First-principles data

AlNbO<sub>6</sub>Ti (P4<sub>2</sub>nm, No. 102) by DFT (r2SCAN) => E<sub>form</sub> -3.13 eV per atom
AlPtTa (P6<sub>3</sub>/mmc, No. 194) by hybrid DFT (HSE06) => E<sub>form</sub> -0.75 eV per atom